* monoclinic Sn₄Se₅S₃ in #8: DFT-PBE crystal density 4.993 g/cm³, avg. NN distance rNN 2.668 Å, a-axis length 13.28 Å, unit-cell edge length b 7.603 Å, unit-cell parameter c 7.793 Å, angle β between the conventional lattice vectors a and c 125.3 deg
* rutile-type SiO₂, (001) slab, 8.0 Å film: PBEsol0 valence band maximum below the vacuum level 8.4 eV [lab value: SiO2 (amorphous): ionisation energy 9.4 eV]
* L12 AuCu3 in Pm-3m, (111) surface, 4.3 Å film: MS2 (remark: doubtful: the k-mesh, or the interpolation on it, may be too coarse) density of states within about 0.2 eV of the Fermi energy 0.312 states/eV per atom
* tetragonal RuPt₄ in #139, neutral antisite platinum on the ruthenium sublattice, 25-atom cell: DFT-PBE density of states within about 0.4 eV of the Fermi energy 1.355 states/eV per atom